First-principles data

## amorphous SiO2 with 2.1 OSiMe3 and 2.1 OH per nm², etch step (*O)3Si(OH) + HF(g) + HF(g) → (*O)3SiF + HF(g) + H2O(g) (HF replacing OH, with a second HF as the proton's relay), at the Si that starts bonded to O at 1.60, O at 1.61, O at 1.62 and O at 1.65 Å, whose 1.62 Å bond breaks, 1.45 nm² cell
HSE06-D3(BJ)//r²SCAN+rVV10 results
remark: one patch of a glass that a learned potential made; one site of one small amorphous model
calculated gap of the thin slab with its surface states (before the step): 6.50 eV
highest occupied level of the slab (before the step, relative to vacuum): -7.68 eV
lowest unoccupied level of the slab (before the step, relative to vacuum): -1.18 eV
calculated gap of the thin slab with its surface states (after the step, with any gaseous product gone): 6.44 eV
highest occupied level of the slab (after the step, with any gaseous product gone, relative to vacuum): -7.52 eV
lowest unoccupied level of the slab (after the step, with any gaseous product gone, relative to vacuum): -1.08 eV

## otherwise passivated Si(001)-(2×1):H surface, reaction Ga(CH3)2* + H* → GaCH3* + CH4(g) (elimination from an adsorbed fragment; the group's CH3 leaves with the other site's H, and its Ga atom bonds to that site) at the two atoms of one dimer (Si-Ga(CH3)2 and Si-H), slab area 2.36 nm² per cell
HSE06-D3(BJ)//r²SCAN+rVV10 results
remark: its k-points omit Γ, so the gap may be too wide
calculated gap of the thin slab with its surface states (before the step): 2.40 eV
highest occupied level of the slab (before the step, relative to vacuum): -5.49 eV
lowest unoccupied level of the slab (before the step, relative to vacuum): -3.08 eV
calculated gap of the thin slab with its surface states (at the transition state): 2.23 eV
calculated gap of the thin slab with its surface states (after the step, with any gaseous product gone): 2.09 eV
highest occupied level of the slab (after the step, with any gaseous product gone, relative to vacuum): -5.24 eV

## otherwise H-covered Si(110), reaction I* + H* → HI(g) (recombinative desorption) at two bonded surface atoms (Si-I and Ge-H), 1.25 nm² cell
r²SCAN+rVV10 results
remark: its k-points omit Γ, so the gap may be too wide; the saddle may be that of another motion
calculated gap of the thin slab with its surface states (at the transition state): 1.07 eV

## Ge(110), with one H on each top Ge atom, etch step (*Ge)(*GeH)2Ge(OCH3) + HF(g) → (*Ge)(*GeH)GeF(OCH3) + *GeH2 (HF breaking the Ge-Ge chain bond), 1.36 nm² cell
HSE06-D3(BJ)//r²SCAN+rVV10 results
remark: its k-points omit Γ, so the gap may be too wide
calculated gap of the thin slab with its surface states (before the step): 2.48 eV
highest occupied level of the slab (before the step, relative to vacuum): -5.02 eV
lowest unoccupied level of the slab (before the step, relative to vacuum): -2.54 eV
calculated gap of the thin slab with its surface states (at the transition state): 2.08 eV
calculated gap of the thin slab with its surface states (with the products adsorbed): 2.41 eV

## hydroxylated monoclinic HfO2(-111), with 2.3 terminal OH and 2.3 bridging OH per nm², reaction O-Mg(C5H5)* + H2O → O-Mg(OH)* + CpH (co-reactant's ligand exchange; following O-H* + MgCp2 → O-Mg(C5H5)* + CpH; the grafted Mg is bonded to two O and one OH of the surface), 1.31 nm² cell
HSE06-D3(BJ)//r²SCAN+rVV10 results
calculated gap of the thin slab with its surface states (before the step): 4.50 eV
highest occupied level of the slab (before the step, relative to vacuum): -6.25 eV
lowest unoccupied level of the slab (before the step, relative to vacuum): -1.75 eV
calculated gap of the thin slab with its surface states (after the step, with any gaseous product gone): 5.79 eV
highest occupied level of the slab (after the step, with any gaseous product gone, relative to vacuum): -7.31 eV
lowest unoccupied level of the slab (after the step, with any gaseous product gone, relative to vacuum): -1.53 eV

## β-Si3N4(0001) slab with 6.0 NH2 and 6.0 NH surface sites per nm², reaction N-H* + Si2H6 → N-SiH2(SiH3)* + H2 (first ligand exchange), slab area 1.50 nm² per cell
HSE06-D3(BJ)//r²SCAN+rVV10 results
calculated gap of the thin slab with its surface states (before the step): 4.14 eV
highest occupied level of the slab (before the step, relative to vacuum): -4.86 eV
lowest unoccupied level of the slab (before the step, relative to vacuum): -0.72 eV
calculated gap of the thin slab with its surface states (at the transition state): 4.45 eV
calculated gap of the thin slab with its surface states (after the step, with any gaseous product gone): 4.38 eV
highest occupied level of the slab (after the step, with any gaseous product gone, relative to vacuum): -5.23 eV

## wurtzite ZnO(10-10) fluorinated to 11.9 F nm⁻², etch step HBr(g) → Br (on 2 Zn) + H (on 1 O), with the surface's O-Zn formed, and F-Zn and O-Zn parted (HBr splitting its H-Br bond, starting over Zn and O), supercell cross-section 1.34 nm²
HSE06-D3(BJ)//r²SCAN+rVV10 results
remark: the surface is metastable, as it has a lower form
calculated gap of the thin slab with its surface states (before the step): 3.03 eV
highest occupied level of the slab (before the step, relative to vacuum): -8.91 eV
lowest unoccupied level of the slab (before the step, relative to vacuum): -5.89 eV
calculated gap of the thin slab with its surface states (with the products adsorbed): 2.94 eV

## AlN(11-20) (clean surface), reaction GeH4(g) → GeH3* + H* (dissociative adsorption; GeH3 goes to the N atom and H to the Al atom) at two bonded surface atoms (bare Al and bare N), slab area 1.07 nm² per cell
r²SCAN+rVV10 results
remark: its k-points omit Γ, so the gap may be too wide
calculated gap of the thin slab with its surface states (before the step): 4.03 eV
calculated gap of the thin slab with its surface states (at the transition state): 3.45 eV
calculated gap of the thin slab with its surface states (with the products adsorbed): 3.22 eV